First-principles data

Within DFT-r2SCAN, ordered Cd0.5Hg0.5SiP2 (space group I-4, No. 82) is found to have a hole mass (harmonic mean over directions) of 0.280 m_e.
Within PET-MAD-S 1.6 (machine-learned potential), Cd5Mg3Se6Te2 (space group R3m) is found to have a formation energy of -0.96 eV/atom.
zinc diphosphide (space group R3m, No. 160) ((11-20) in-plane biaxial strain of +1%) was studied in DFT-r2SCAN, where its density of states within about 0.2 eV of the Fermi level equals 0.309 states/eV per atom, its mean Fermi velocity equals 9.663 10⁵ m/s, its energy relative to the unstrained cell equals 1.467 meV/atom and its mean in-plane stress, positive in tension equals 1.548 GPa.
Within DFT-HSE06, RuSrBa2S6 (space group I4/m, No. 87) (at 3 GPa) is found to have a magnetic moment of 0.00 μB/atom.
Within DFT-HSE06, Cr2VTiN4 (space group P2/m, No. 10) (remark: doubtful) is found to have a largest spin moment on one atom of 2.709 μB.
NiPdFeV (space group P2/m, No. 10) was studied in DFT-r2SCAN (remark: doubtful), where its bulk modulus equals 161 GPa.
Be2BO3H (space group R-3c, No. 167) ((0001) in-plane biaxial strain of +3%) was studied in HSEsol, where its calculated band gap equals 7.34 eV.
CuGePSe (space group R3m, No. 160) was studied in DFT-r2SCAN, where its density of states within about 0.2 eV of the Fermi level equals 0.131 states/eV per atom.
Within DFT-HSE06, CaSbO3 (space group R-3, No. 148) (in the unit cell of CaBiO3) is found to have an onset of strong absorption (10 per μm) of 2.893 eV, a reflectance at 589 nm of 16.93 %, a refractive index at 589 nm of 2.398, an extinction coefficient at 589 nm of 0.000, a refractive index at 193 nm of 2.144 and an extinction coefficient at 193 nm of 1.044.
Within PBE0@PBE, Sn3HfO8 (space group Cmmm, No. 65) ((100) in-plane biaxial strain of -2.25%) is found to have a calculated band gap of 4.77 eV.
Within DFT-PBEsol, HgPbSrO2Cl2 (space group Cm, No. 8) (in the unit cell of BaPbHgO2Cl2) is found to have a shear modulus (Hill average) of 9.03 GPa, a Young's modulus (Hill average) of 24.35 GPa, a Poisson's ratio (Hill average) of 0.348, a longitudinal speed of sound in a polycrystal of 2.493 km/s and a transverse speed of sound in a polycrystal of 1.204 km/s.
TiBaP2 (space group R-3m, No. 166) (in the unit cell of BaHfP2) was studied in DFT-r2SCAN, where its mean distance to the nearest neighbour equals 2.790 Å and its mean distance from the Ti site to its 6 nearest neighbours equals 2.639 Å.